Calculated properties

When Cs4Ta2S11 (Pca2_1) is calculated with r2SCAN+rVV10, the bulk modulus is 19 GPa.
When YSnI5 (C2/m) is calculated with DFT (r2SCAN), the bulk modulus is 7 GPa.
When V2W4O17 (P2/m) is calculated with DFT (r2SCAN), the bulk modulus is 59 GPa.
We ran DFT (r2SCAN) on Ag2Ta4O11 (C2/c) and found that its bulk modulus is 189 GPa.
We ran DFT (r2SCAN) on NaCu6Rh9O18 (C2/m) and found that its bulk modulus is 89 GPa.
When Li2CuO2 (Immm) is calculated with r2SCAN+U+rVV10, the bulk modulus is 103 GPa.
We ran r2SCAN+rVV10 on NaCa4Hg2TlC16 (P-3m1) and found that its bulk modulus is 90 GPa.
When anatase HfO2 is calculated with DFT (r2SCAN), the bulk modulus is 195 GPa. When HfO2 (PbCl2 type, Pnma) is measured, the bulk modulus is 340 GPa.
When LiLaCuAl (F-43m) is calculated with DFT (r2SCAN), the bulk modulus is 63 GPa.
When Ti3SnO8 (P-4m2) is calculated with DFT (r2SCAN), the bulk modulus is 193 GPa.
When Mg3Ag5 (P-4m2) is calculated with DFT (r2SCAN), the bulk modulus is 78 GPa.
We ran r2SCAN+rVV10 on Cs6Tl2YTe4F23 (P-1) and found that its bulk modulus is 16 GPa.
When ordered CuInSe1.5S0.5 (C2) is calculated with DFT (r2SCAN), the bulk modulus is 64 GPa.
We ran DFT (r2SCAN) on RbNdO2 (R-3m) and found that its bulk modulus is 77 GPa.
We ran r2SCAN+rVV10 on ordered NbSe0.5S2.5 (P-1) and found that its bulk modulus is 44 GPa.
When CaMgB4C4 (P4/nbm) is calculated with r2SCAN+rVV10, the bulk modulus is 150 GPa.
When La2AlIrO6 (P2_1/c) is calculated with DFT (PBEsol), the bulk modulus is 194 GPa.
When Pd12Cu3Sb4 (P6_3/m) is calculated with DFT (r2SCAN), the bulk modulus is 137 GPa.
When CsNb5O13 (C2/m) is calculated with DFT (r2SCAN), the bulk modulus is 81 GPa.
We ran r2SCAN+rVV10 on SrAl2O4 (P21) and found that its bulk modulus is 88 GPa.
We ran DFT-LDA on ScCu4In (F-43m) and found that its bulk modulus is 146 GPa.
We ran r2SCAN+rVV10 on LiMgMnIn14As16 (Fmm2) and found that its bulk modulus is 58 GPa.
When Ti2CN (P4/mmm) is calculated with DFT (r2SCAN), the bulk modulus is 282 GPa.
When ScZrAgGa (F-43m) is calculated with DFT (r2SCAN), the bulk modulus is 102 GPa.
We ran DFT (r2SCAN) on NaPaPd6 (P4/mmm) and found that its bulk modulus is 134 GPa.
We ran DFT (r2SCAN) on Sc3O4F (C2/m) and found that its bulk modulus is 138 GPa.
We ran DFT (r2SCAN) on Ni4ZnB4 (Immm) and found that its bulk modulus is 223 GPa.
We ran r2SCAN+rVV10 on Na5Li(C2O4)3 (P-1) and found that its bulk modulus is 43 GPa.
When LiScTiO4 (P4_122) is calculated with DFT (r2SCAN), the bulk modulus is 130 GPa.
We ran DFT (r2SCAN) on ThCu4Cd (F-43m) and found that its bulk modulus is 120 GPa.
We ran r2SCAN+rVV10 on VS2 (P6_3/mmc) and found that its bulk modulus is 44 GPa.
We ran DFT (r2SCAN) on GdSn22NbO48 (Cmm2) and found that its bulk modulus is 203 GPa.